Computed values

| Formula | Case | Method | Transition-state interatomic distance of the Ga–Si bond made in the reaction [Å] | Transition-state interatomic distance of the Ga–H bond made in the reaction [Å] | d(Si–H) at the TS (bond cleaved) [Å] | Lower bound on the TS imaginary frequency [1/cm] |
|---|---|---|---|---|---|---|
| Si(111) surface covered with adsorbed hydrogen | reaction GaCH3(g) + H* → GaH(CH3)* (insertion in a surface bond) at a surface Si atom, 1.15 nm² surface cell | r2SCAN+rVV10 | 2.34 | 1.83 | 1.81 | 142 |